According to r²SCAN+D3(BJ), neutral Zr on the Hf site (site 1 of 2) in trigonal ordered Hf$_{0.5}$Zr$_{0.25}$Ti$_{0.25}$S$_2$ (P3m1) (36-atom cell) has a mean radial displacement of the defect's first coordination shell (positive outward) of 0.018 angstrom and a displacement d$_{max}$ of the most displaced host atom of 0.019 angstrom. At the SOGGA level, I substituting for Te in Bi2O2Te (I4/mmm) (1 in 5) shows a calculated HOMO-LUMO gap of 0.000 eV. According to LDA, a (100) film of Ni2Si (about 8 Å thick, with Co for the outermost Ni) has a net magnetic moment μ of 0.0 μB per atom. According to HSEsol, neutral Hf on the Ta site in monoclinic HfZrTaSi$_6$ (P2) (36-atom cell) has a D(E) averaged from about 0.4 eV below to about 0.4 eV above E$_F$ of 0.239 states/eV per atom. According to LDA, a (11$\bar{2}$0)-oriented surface of trigonal ordered Sc$_{0.25}$In$_{0.25}$Al$_{0.5}$N (P3m1) (8.3 Å film) (remark: doubtful: it includes the strain energy of another functional's geometry) has an E$_{surf}$ of 1.6 J/m^2. According to HSEsol, Ge substituting for C in AcCN2F (P21/m) (1 in 6) has a calculated largest eigenvalue gap in the neighborhood of the Fermi level of 3.514 eV and a calculated HOMO-LUMO gap of 3.514 eV. According to PBEsol, a neutral vacancy on the Pd sublattice (next to 2 Bi, 8 Pd and 2 Ti) in tetragonal TiPd$_6$Bi (P4/mmm) (32-atom cell) has a D(E) averaged from about 0.4 eV below to about 0.4 eV above E$_F$ of 0.538 states/eV per atom. At the PET-MAD-S 1.6 (machine-learned potential) level, tetragonal Ba$_4$Na$_4$Se$_3$SF$_4$ (I4mm) shows a volume of 24 Å³/atom. At the PET-OMat-S (machine-learned potential) level, hexagonal ordered ZnW$_{0.5}$Mo$_{0.5}$N$_2$ (P$\bar{6}$m2) shows an E$_f$ of -0.3 eV/atom. At the PBEsol level, W substituting for Zr (site 1 of 2) in HfZr4C5 (C2/m) (1 in 12) shows a D(E) averaged from about 0.4 eV below to about 0.4 eV above E$_F$ of 0.200 states/eV per atom. According to GAM, a (001)-oriented surface of tetragonal Ga$_2$Al (P4/mmm) (6.1 Å film) has an E$_{surf}$ of 0.2 J/m^2. At the rev-vdW-DF2 level, a neutral Sn-on-Zn antisite in Ca2ZnSn (P4/mmm) (32-atom cell, from the pure elements) shows an energy of formation of -0.4 eV.